Computed values

When a Se substitutional on Te in a sheet of WTe2 (tungsten telluride) (7.14% Se doping) is calculated with TPSS (remark: doubtful), the VBM depth below vacuum is 4.82 eV.

When an atomically thin sheet of WMoTe3Se is calculated with PBE0@PBE (remark: doubtful), the VBM depth below vacuum is 5.24 eV.

We ran HISS on the (100) surface plane of orthorhombic Rb5Au3O2 (rubidium gold oxide) in Pbam (t_film = 11.0 Å) and found that its VBM depth below vacuum is 3.78 eV.

We ran AM05 on the (11-20) surface of CaAuSb in P63mc (9.3 Å film) and found that its VBM depth below vacuum is 3.40 eV.